{"compound": "zirconium monogermanide", "system": "(10-10) film, ~10 Å thick, outermost Ge replaced by Si", "method": "GGA-PBE", "work function [eV]": 4.36}
{"compound": "(010) CoNiSi2 surface", "space_group": "#26", "system": "film thickness 17.2 Å", "method": "GGA-PBEsol", "work function [eV]": 4.26}
{"compound": "HfTi3", "space_group": "Imm2", "system": "(100) surface, 9.0 Å film", "method": "revPBE", "work function [eV]": 2.56}
{"compound": "(100) GePb2 surface", "space_group": "#119", "system": "film thickness 7.0 Å", "method": "r²SCAN", "work function [eV]": 4.15}
{"compound": "(001) FeSi-type cobalt monosilicide surface", "system": "film thickness 8.8 Å", "method": "RPBE", "work function [eV]": 4.39, "expt.": "CoSi (P213): work function = 4.87 eV (polycrystal)"}
{"compound": "CrB", "system": "(001) film, about 7 Å thick", "method": "DFT-LDA", "remark": "doubtful", "work function [eV]": 4.94}
{"compound": "(010) titanium monosilicide surface", "space_group": "#65", "system": "film thickness 8.1 Å", "method": "DFT-LDA", "work function [eV]": 3.85}
{"compound": "NiCu2", "space_group": "Fm-3m", "system": "(311) surface, 11.4 Å film", "method": "r²SCAN", "work function [eV]": 4.38}
{"compound": "(0001) dhcp aluminum surface", "space_group": "#194", "system": "film thickness 6.9 Å", "method": "r²SCAN", "work function [eV]": 3.96, "expt.": "Al (Fm-3m): work function = 4.25 eV (approximate value)"}
{"compound": "(100) Hf3ZrN4 surface", "space_group": "#44", "system": "film thickness 4.7 Å", "method": "GGA-PBE", "work function [eV]": 3.21}
{"compound": "(100) TiMo surface", "space_group": "#65", "system": "film thickness 10.9 Å", "method": "GGA-PBE", "work function [eV]": 3.69}
{"compound": "(11-20) CSi3 surface", "space_group": "#156", "system": "film thickness 5.1 Å", "method": "DFT-LDA", "work function [eV]": 5.23}
{"compound": "PtCu", "system": "(11-20) film, around 10 Å thick, {110} surface in the parent cubic setting, substitutional Ag on the outermost Cu sites", "method": "r²SCAN", "work function [eV]": 4.60}
{"compound": "(010) WSiGe surface", "space_group": "#59", "system": "film thickness 8.0 Å", "method": "GGA-PBEsol", "work function [eV]": 4.52}
{"compound": "(100) FeNiB2 surface", "space_group": "#31", "system": "film thickness 6.1 Å", "method": "GGA-PBE", "remark": "doubtful", "work function [eV]": 5.07}
{"compound": "Ba3Ge2", "space_group": "P43212", "system": "(100) surface, 6.2 Å film", "method": "GGA-PBEsol", "work function [eV]": 2.35}
{"compound": "CoCu4", "system": "(100) film, about 7 Å thick ({211} on the underlying cubic axes)", "method": "GGA-PBEsol", "work function [eV]": 4.80}
{"compound": "(010) Ti2Nb3CN4 surface", "space_group": "#71", "system": "film thickness 6.5 Å", "method": "GGA-PBEsol", "work function [eV]": 3.12}
{"compound": "(110) Heusler TiRu2Al surface", "system": "film thickness 4.3 Å", "method": "GGA-PBE", "work function [eV]": 4.37}
{"compound": "(001) manganese arsenide surface", "space_group": "#62", "system": "film thickness 6.0 Å", "method": "GGA-PBEsol", "work function [eV]": 4.87}
{"compound": "Au", "system": "(001) film, about 10 Å thick, with Fe for the outermost Au", "method": "RPBE", "work function [eV]": 4.04}
{"compound": "WMoTe4", "space_group": "#31", "system": "sheet, layer number N = 1", "method": "r2SCAN+rVV10", "work function [eV]": 4.67}
{"compound": "aluminum arsenide", "system": "(001) film, ~8 Å thick, outermost Al replaced by In", "method": "optB88-vdW", "work function [eV]": 4.49}
{"compound": "(11-20) PtAuSn2 surface", "space_group": "#164", "system": "film thickness 8.6 Å", "method": "r²SCAN", "work function [eV]": 4.63}